Computed values

Within DFT-LDA, Mo3ReS4Se4 (Pm) (biaxially strained by +1.2% in the (001) plane) is found to have a calculated energy band gap of 0.0 eV.

Ca2AlTaO6 (I4/m) (uniaxial ε_[100] = -3%, ε_⊥ = 0) was studied in HSE06@PBE, where its calculated energy band gap equals 6.0 eV.

Within optB88-vdW, ordered Hf0.5Zr0.5Se2 (R-3m) is found to have a calculated energy band gap of 0.0 eV.

Mo5Cr2 (Fmmm) (+2% biaxial strain in the (001) plane) was studied in DFT (PBE), where its calculated energy band gap equals 0.0 eV.